First-principles data

diffusion of Mg along the Σ9 (221)[1-10] symmetric tilt grain boundary of fcc Cu by RPBE (remark: the same calculation in r2SCAN missed its lab check) -> Q along [1-10] (formation + migration) 0.72 eV, Q along [11-4] (formation + migration) 1.14 eV